Task: estimate the DFT (r2SCAN) result for a Nb6GeSb(210) slab (Pm-3, No. 200).
Answer: surface energy 2.09 J/m2

Task: estimate the DFT (r2SCAN) result for RhCu8Ag4P3S16 (Cm, No. 8).
Answer: computed band gap 0.53 eV

Task: estimate the hybrid DFT (HSE06) result for Ba2Zr7O16 (barium zirconium oxide) (R-3, No. 148).
Answer: computed band gap 5.45 eV

Task: estimate the r²SCAN+rVV10 result for Ba2HfO4 (barium hafnium oxide) (I4/mmm, No. 139).
Answer: density 7.42 g/cm³, energy above competing phases -9 meV/atom and cohesive energy 6.71 eV/atom

Task: estimate the hybrid DFT (HSE06) result for CaY2S4 (calcium yttrium sulfide) (Pnma, No. 62).
Answer: volume 23.6 Å³/atom

Task: estimate the BEEF-vdW, on RPBE's structures result for the (11-20) surface plane of Ti-V-Mo compound Ti2VMo2 (R-3m, No. 166).
Answer: adsorption energy of H by BEEF-vdW -0.86 eV

Task: estimate the hybrid DFT (HSE06) result for tristrontium diphosphide (Sr3P2) (R-3, No. 148).
Answer: computed band gap 1.67 eV

Q: What does DFT (r2SCAN) give for the (110) surface plane of Ca6Ga7O16 (calcium gallium oxide) (I-43d, No. 220)?
A: The surface energy is 0.90 J/m2.

Q: What does DFT (r2SCAN) give for the (21-30) surface plane of Sr-Pd-Zn compound SrPd3Zn2 (P6/mmm, No. 191)?
A: The work function is 3.40 eV.

Q: What does B3LYP give for Al16Cu15AgSe24S8 (P1, No. 1)?
A: The computed band gap is 2.63 eV.

Q: What does r²SCAN+rVV10 give for ordered ZnSe0.2S0.8 (I-4, No. 82)?
A: The volume is 19.9 Å³/atom.

Task: estimate the DFT (r2SCAN) result for Hf2ZnSb3 (hafnium zinc antimonide) (P-4m2, No. 115).
Answer: shear modulus 55 GPa and Young's modulus 138 GPa

Task: estimate the DFT (r2SCAN) result for Cu2NiF9 (copper nickel fluoride) (P321, No. 150).
Answer: shear modulus 37 GPa and Young's modulus 81 GPa

Task: estimate the DFT (r2SCAN) result for an ordered NiGe0.75Si0.25(10-2) slab (P2_1/m, No. 11) (nonmagnetic calculation).
Answer: work function 4.96 eV

Task: estimate the hybrid DFT (HSE06) result for Sr3Al2N4 (strontium aluminum nitride) (Pnna, No. 52).
Answer: computed band gap 3.01 eV

Task: estimate the DFT (r2SCAN) result for the (131) surface plane of Sm3InS6 (samarium indium sulfide) (Cmc2_1, No. 36).
Answer: surface energy 0.66 J/m2

Task: estimate the DFT (PBEsol) result for Y3Zr2Sb3 (yttrium zirconium antimonide) (P6_3/mcm, No. 193).
Answer: shear modulus 54 GPa and Young's modulus 134 GPa

Q: What does DFT (r2SCAN) give for the (100) surface of orthorhombic CaTiO3 (Pnma)?
A: The ionization energy is 6.40 eV.

Q: What does DFT (r2SCAN) give for Y2Mo2C3 (yttrium molybdenum carbide) (C2/m, No. 12)?
A: The volume is 14.8 Å³/atom.

Task: estimate the r²SCAN+rVV10 result for alpha-Ga4GeO8.
Answer: bulk modulus 177 GPa

Q: What does r²SCAN+rVV10 give for Sr2AlGe3 (strontium aluminum germanide) (Pnma, No. 62)?
A: The volume is 25.3 Å³/atom.

Task: estimate the hybrid DFT (HSE06) result for GaSrGeH (P3m1, No. 156).
Answer: computed band gap 1.04 eV

Q: What does DFT (r2SCAN) give for Hf3NbO (hafnium niobium oxide) (Pm-3m, No. 221)?
A: The surface energy of the lowest termination of the easiest face is 1.61 J/m² and the work function of the lowest termination of the easiest face is 3.19 eV.

Q: What does DFT (r2SCAN) give for a native N interstitial in ScZr3N4 (scandium zirconium nitride) (Pm-3m, No. 221) (remark: sensitive to the k-mesh)?
A: The binding energy of one added N atom is -2.67 eV.